DFT results

Q: What does r2SCAN+rVV10 give for cadmium aluminum bismuth telluride (CdAlBiTe) (R3m, no. 160)?
A: The enthalpy of formation is -0.25 eV atom⁻¹.